Simulation summary

We ran PBEsol on the (010) surface of Sc2IrCoGa4 [Amm2] (4.1 Å film) and found that its surface energy γ is 1.73 J/m^2. When the (001) Li4O5Se surface [C2/c] (film 7.8 angstroms in thickness) is calculated with HSE12s (remark: doubtful: it includes the strain energy of another functional's geometry), the surface energy γ is 0.63 J/m^2. When the (010) GaS2SbTe surface [Cc] (film 13.9 angstroms in thickness) is calculated with HISS (remark: doubtful: it includes the strain energy of another functional's geometry), the surface energy γ is 0.05 J/m^2. We ran HSE06 on the (010) surface of TlNi3O6 [C2/m] (4.2 Å film) (remark: doubtful: it includes the strain energy of another functional's geometry) and found that its surface energy γ is 1.15 J/m^2. We ran r2SCAN on the (110) AgBa4Mg3 surface [P4/mmm] (film 11.9 angstroms in thickness) and found that its surface energy γ is 0.43 J/m^2. We ran PBEsol on the (111) NSc6Sn2 surface [Fm-3m] (film 15.4 angstroms in thickness) and found that its surface energy γ is 1.25 J/m^2. We ran PBEsol on the (11-20) AlMg2Pd4Y surface [R-3m] (film 6.8 angstroms in thickness) and found that its surface energy γ is 1.21 J/m^2. When the (110) surface of K2MnHgCl6 [P-1] (14.4 Å film) is calculated with r2SCAN+rVV10 (remark: not the ground state; doubtful: it includes the strain energy of another functional's geometry), the surface energy γ is 0.25 J/m^2.